When a film with its surfaces parallel to the (001) planes of Ga2Ni8Sb (~11 Å thick, indexed on the ordered crystal's axes, outermost Ni replaced by Pt) is calculated with vdW-DF3-opt2, the average DOS within approximately ±0.2 eV of the Fermi level is 0.831 states/eV per atom.
We ran hybrid DFT (HSE06) on a selenium dopant on a phosphorus site in Ga3InPAs3 (#156) (substitution level 1/4) and found that its theoretical largest energy gap near the Fermi level is 0.510 eV and its theoretical highest occupied to lowest unoccupied eigenvalue gap is 0.000 eV.
When the (001) surface of Ru2ZnO6 (P42/mnm) (9.1 Å film) is calculated with HSE12s (remark: doubtful), the electron affinity χ is 5.9 eV.
When Pd substituting for Ru (site 1 of 5) in Ru4Ir (P-6m2) (12.5% Pd) is calculated with vdW-DF-cx, the average DOS within approximately ±0.4 eV of the Fermi level is 0.917 states/eV per atom.
When the (001) surface of Zn3CaGe2 (#12) (13.5 Å slab) is calculated with DFT (r2SCAN), the work function Φ is 3.0 eV.
When the (010) surface of TaZrCrC3 (#44) (4.5 Å slab) is calculated with hybrid DFT (HSE06), the average DOS within approximately ±0.2 eV of the Fermi level is 0.091 states/eV per atom, the spin polarization P close to the Fermi level is 34.88 % and the largest local magnetic moment (spin contribution) is 2.644 μB.
We ran HSEsol on the (101) surface of TiNb2 (I4/mmm) (12.4 Å film) and found that its theoretical band gap is 0.0 eV.
When a neutral vacant phosphorus site (site 2 of 3) in AlGaPSb (#6) (24 atoms per supercell) is calculated with DFT (r2SCAN), the theoretical highest occupied to lowest unoccupied eigenvalue gap is 0.000 eV.